At the DFT (LDA) level, polar orthorhombic (Pca21) Hf₀.₅Zr₀.₅O₂ with Pr on 6.25% of the cation sites and compensating vacancies on 1.56% of the O sites (zero external stress, one Hf₁₅Zr₁₅Pr₂O₆₃ SQS supercell, one domain, index 1 for the long axis and 3 for the polar axis, pointing along P relative to fluorite) (remark: not checked against measurements) shows a stiffness matrix element C11 of 383 GPa, a stiffness matrix element C22 of 375 GPa, a stiffness matrix element C33 of 364 GPa, a stiffness matrix element C23 of 129 GPa, a stiffness matrix element C13 of 127 GPa and a stiffness matrix element C12 of 158 GPa. At the rev-vdW-DF2 level, a single Zn atom adsorbed on monolayer 1T-SnS₂ (remark: the same calculation in r2SCAN+rVV10 missed its lab check on metal adatoms) shows an energy change on adsorbing an isolated atom on the surface (negative if bound) of -0.925 eV. At the r2SCAN+rVV10 level, the reaction Hf-O + H2 → Hf-H + H-O of one molecule with one Hf-O bond in amorphous-phase Hf₂Si₂O₅N₂ (pre-reaction complex at one 2.21 Å bond chosen for its low TS energy, attacked Hf coordinated by 6 O, leaving O by 3 Hf at 99° and 137° to that bond) (remark: a learned potential made the glass) shows a separation between the Hf under attack and the departing O of 2.21 Å, a distance between the attacked Hf and the attacking H of the molecule of 3.55 Å, a H–H separation between the attacking and transferring atoms of the molecule of 0.76 Å and a distance d(O–H) between the leaving and transferred atoms of 3.37 Å. At the DFT-HSE06 level, Sc incorporated on the Si sublattice complexed with vanadium incorporated on the Si sublattice in 4H-SiC (P6₃mc, #186) (4H polytype, charge -1, spin 1/2, on the quasi-cubic site of Si and the quasi-cubic site of Si, about C1 symmetry, nucleus: Si with 4 C at 1.87 to 1.90 Å, 3.05 Å from the atom with the most spin, mean of 2 alike) shows a site spin magnetisation (Voronoi-cell integration) of 0.008 electrons, a N_s↑ − N_s↓ in the atom's PAW sphere of 0.003 electrons and a p-projected spin magnetization within the atom's PAW sphere of 0.004 electrons. According to r2SCAN ΔSCF on r2SCAN+rVV10 geometries, a C atom (bonded to H, 2 C and Ru, and to Mo of the surface; C-C 1.43 to 1.50 Å, C-Ru 2.25 Å, C-surface Mo 2.55 Å) of intact adsorbed (benzene)(1,3-cyclohexadiene)ruthenium on bare Mo(110) (coverage 0.89 per nm²) (remark: not checked against measurements; partly dissociated, with a bond stretched by over 18%) has a core-level C 1s binding-energy shift (relative to C bonded to H, 2 C and Ru in gaseous Ru(C6H6)(chd), a mean over 6 such atoms, after adding the adsorbate-free surface's work function) of -1.30 eV, an initial-state part of the C 1s shift (relative to C bonded to H, 2 C and Ru in gaseous Ru(C6H6)(chd), a mean over 6 such atoms, after adding the adsorbate-free surface's work function) of 1.05 eV and a final-state (screening) part of the C 1s shift (relative to C bonded to H, 2 C and Ru in gaseous Ru(C6H6)(chd), a mean over 6 such atoms, after adding the adsorbate-free surface's work function) of -2.35 eV. According to DD-PBE0, F on O's site in amorphous In-Ga-Zn oxide (In:Ga:Zn = 4:1:1) (at an O site originally bonded to In at 2.12 Å, In at 2.15 Å, In at 2.17 Å, In at 2.20 Å) (remark: a learned potential made the glass; not checked against measurements; one site in one model) has a Fermi level, counted upwards from the conduction band minimum, at which the ion takes two electrons and parts into a neutral O vacancy and a distant ion (charge +1) of 0.63 eV. According to DFT-r2SCAN, a Ga atom (neighbours O at 1.83, 1.86 and 1.92 Å; H at 1.59 Å; nearest metal Zn at 3.02 Å; 1.59 Å from the defect) at an O vacancy holding one H (charge 0; as H on metal; the missing O was bonded to 2 Ga and 2 Zn; nearest metals Ga at 1.8 Å, Ga at 2.1 Å, Zn at 2.5 Å, Zn at 2.9 Å and Zn at 2.9 Å) in amorphous In-Ga-Zn-O (In:Ga:Zn = 1:3:6) (remark: not checked against measurements; a learned potential made the glass; this method's Ga and In couplings were 30 to 70% too small in two measured radicals; the isotropic part lacks core polarization; this form is never the stable one in HSE06) has a ⁶⁹Ga isotropic hyperfine coupling constant of 209 MHz, a ⁶⁹Ga hyperfine tensor eigenvalue closest to zero of 199 MHz, a ⁶⁹Ga hyperfine coupling A_yy (intermediate-magnitude principal value) of 200 MHz and a largest-magnitude principal value of the ⁶⁹Ga hyperfine tensor of 228 MHz. According to PBE0-D3(BJ)/SMD//B3LYP-D4, the oxidation of the Si-Ge linkage of the cluster SiH(GeH₃)₂-GeH₃, modelling SiGe, by aqueous CH₃COOOH in the presence of HF (3 more explicit waters, c(etchant) = 1 mol/L, etchant preassembled, oxidation in one step) (remark: this method missed its lab check; ωB97M-V's barriers for Ge and SiGe are far above those from measured etch rates) has a Gibbs free energy of activation ΔG‡ at 25 °C for the greatest climb from the reactants or any previously reached minimum of 107.0 kJ/mol and a base-10 logarithm of the per-bond Eyring rate in s⁻¹ at 25 °C and a pre-associated etchant concentration of 1 mol L⁻¹ of -6.0. According to LAK on r2SCAN geometries, a hydroxyl's O at interstitial H (charge +1) in amorphous In-Ga-Zn-O (In:Ga:Zn = 3:2:1) (remark: such values missed their lab check; a learned potential made the glass; some sites include a lasting rearrangement of the glass) has an average absolute ¹⁷O quadrupole coupling constant C_Q for 32 sites of 5.61 MHz, a ¹⁷O NMR quadrupolar coupling magnitude abs(C_Q), lowest of 32 sites of 4.48 MHz, a largest absolute ¹⁷O NQCC (C_Q) of 32 oxygen sites of 6.95 MHz, a 1σ width of the distribution of oxygen-17 quadrupolar coupling (C_Q) magnitudes over 32 sites of 0.69 MHz, a mean abs(C_Q) of ¹⁷O bonded to 1 Ga and 1 Zn (3 sites) of 6.42 MHz and a ¹⁷O NQCC magnitude abs(C_Q), averaged over the 4 sites where it is bonded to 2 In of 5.56 MHz. At the r2SCAN+rVV10//rev-vdW-DF2 level, the reaction CH3C(CH3)NC(CH2)NCH(CH2)CH2* → CH3C(CH2)NC(CH2)NCH(CH2)CH2* + H* on Ni/Si-terminated NiSi(010) (axes b < a < c) (remark: the same calculation in rev-vdW-DF2 missed its lab check) shows an activation energy from the adsorbed reactant of 0.66 eV. According to r2SCAN-D4//ωB97X-D3(BJ), the gas-phase protolysis GeH3OCH3 + CH3OH → GeH2(OCH3)2 + H2 has a Δ_rH(298 K) of -41.9 kJ/mol. According to DD-PBE0 on HSE06 geometries, F incorporated on the O sublattice complexed with N incorporated on the O sublattice in HfZrO₄ (Pc, #7) (polar orthorhombic phase, Hf and Zr in alternate (001) planes, charge -1, spin 1/2, on the O site with 1 Hf and 2 Zr at a mean 2.11 Å and the O site with 2 Hf and 2 Zr at a mean 2.19 Å, about C1 symmetry, nucleus: Zr with 7 O at 2.08 to 2.21 Å, 3.31 Å from the atom with the most spin) (remark: hardly checked against measurements for such a metal; much of the isotropic part may be the PAW potential's error; the isotropic part is numerically unsure by about 3 MHz; the orbital term is left out, and may be large; the isotropic part lacks core polarization) has a ⁹¹Zr Fermi contact term A_iso of 22.9 MHz. At the B3LYP-D4/C-PCM level, the third intermediate in the aqueous cleavage of the Si-N bond of SiF3-N(CH3)SiH3 (a cluster model of SiCN) by H3PO4 (3 further explicit waters, etchant at 1 mol/L, associative path; at this point: adduct) shows an internuclear distance of the scissile Si–N bond to the leaving group of 1.954 Å. According to PW6B95-D3(BJ)//ωB97X-D3(BJ), the homogeneous gas reaction SiH(CH₃)₃ + SiCl₂ → CH₃Si(CH₃)₂SiHCl₂ (bond insertion) (remark: the same calculation in ωB97M-V missed its lab check on activation energies) has a ΔH‡(298 K) relative to separated reactants on the singlet surface of 40.6 kJ/mol. According to DFT-HSE06, C incorporated on the O sublattice complexed with Ti incorporated on the Zr sublattice in monoclinic ZrO₂ (charge +1, spin 1/2, on the O site with 3 Zr at a mean 2.09 Å, about C1 symmetry, nucleus: Zr with 6 O at 2.04 to 2.28 Å and 1 C at 2.69 Å, 2.69 Å from the atom with the most spin) (remark: not checked against measurements; this charge is never the stable one) has a C_Q(⁹¹Zr) of -52.1 MHz and a η of 0.43. At the rev-vdW-DF2 level, the reaction Al(C2H5)Br* → AlBr* + C2H5* on Al-terminated D023-ZrAl3(110) shows a stretched Al-C bond length in the TS geometry (bond breaking) of 2.47 Å, an absolute value of the transition-state imaginary frequency, frozen slab of 68 cm^-1, a q_ads(TS), net Bader charge of -0.82 e and a ΔE_ZPE‡ for the forward reaction of -0.02 eV. At the r2SCAN + T-matrix and Boltzmann transport level, Pt on Zn's site in wurtzite ZnO (P63mc) (neutral, 2 unpaired electrons, Pt relaxed off the site, 1e20 defects/cm³) (remark: this method missed its lab check; leaves out scattering by the defect's spin or reorientation; rough, as an atom is too loosely held to be harmonic) shows an average inverse phonon lifetime due to defects at 1.5 THz of 16 ns⁻¹, an average inverse phonon lifetime due to defects at 2 THz of 53 ns⁻¹, an average inverse phonon lifetime due to defects at 3 THz of 57 ns⁻¹ and an average inverse phonon lifetime due to defects at 4 THz of 52 ns⁻¹. According to PBEsol on r2SCAN geometries, a-SiOₓ with x = 1.75 and one extra Rh atom (charge state q = +2, electron chemical potential at midgap, average over the cells' most stable sites) (remark: not checked against measurements; the glass is a bond-switching model) has a solution energy relative to bulk Rh of 6.15 eV and a solution energy referenced to the isolated Rh atom of -0.53 eV. At the HSE06-D3//r2SCAN+rVV10 level, H2 adsorbed on bare GaN(10-10) (coverage 1.01 per nm², reacted: split into H (on N) and H (on Ga), 1 H-H bond opened) (remark: not checked against measurements; other products may be lower) shows a reactive adsorption energy from the gas (negative if exothermic) of -1.52 eV. According to PBEsol on r2SCAN geometries, Y diffusion via vacancies in Ni₂Al₃ (P3̄m1, #164) (occupying the Ni lattice site, associated with a missing Ni atom) (remark: not checked against measurements; activation energies built on it missed their lab check) has an in-plane migration barrier, (001) plane of 3.08 eV, an upper bound on the migration barrier for three-dimensional diffusion of 3.24 eV and a maximum saddle-point energy of the dopant-moving jumps, with the lowest dopant–vacancy pair as zero of 3.08 eV. According to DFT-HSE06, N substituting for O near the a-Al₂O₃/a-InGa₃Zn₂O₈ interface (site in the amorphous InGa₃Zn₂O₈ film, 1.1 Å off interface 1, bonds to 2 gallium and 1 indium) (remark: one site in one model; a metastable level; the glass itself may hold the carrier; includes a wider rearrangement of the stack; not converged with the cell's size; this method missed its lab check; includes rebonding) has a charge transition level above the a-InGa₃Zn₂O₈ VBM for +1 → +2, at the fixed geometry of the initial charge state of 0.47 eV, an E_rel (q: +1 → +2, after the vertical transition) of 1.95 eV and a mass-weighted distortion ΔQ (+2/+1) of 5.5 amu^½ Å. At the r2SCAN+rVV10//rev-vdW-DF2 level, SiH2I2 adsorbed on Ni-terminated δ-Ni2Si(100) (axes b < a < c) precovered with 22.9 Ni per nm² (A = 1.05 nm²) (remark: the same calculation in rev-vdW-DF2 missed its lab check on clean surfaces; may include the slab's own magnetism; it may split as it lands; an adsorbate has partly split; an adsorbed state may be short-lived; it binds differently on the clean surface) shows an E_ads − E_ads(clean surface), positive if weaker of 1.21 eV. According to HSE06-D3(BJ)//r2SCAN+rVV10, the ligand transfer F* + Hacac → acac* + HF, which hands acac to a top Li atom (originally bonded to 5 F) on LiF(100) surface (cell area 1.18 nm²) (remark: not checked against measurements; other bonds change too) has an E(adsorbed products) − E(separated reactants) of 1.04 eV. At the r2SCAN with HSE06 band edges + a hydrogenic model with r2SCAN's band mass level, Y incorporated on the Zn sublattice in MgZn₇Se₈ (F4̄3m, #216) (ordered alloy, Wyckoff position 4b coordinated by 4 Se atoms at 2.47 Å on average, in the growth limit that minimizes the defect formation energy, with Y and Zn chemical potentials of -2.95 and 0 eV referenced to the pure elements) (remark: not checked against measurements) shows a defect formation energy of the 0 charge state for E_F at the valence band edge of 2.12 eV.